Simulation summary

NbV2O6 in C2/m
functional: r²SCAN
average volume per atom: 10.5 Å³/atom

Sc3Zr2P4 in C2/m
functional: r2SCAN+rVV10
average volume per atom: 19.9 Å³/atom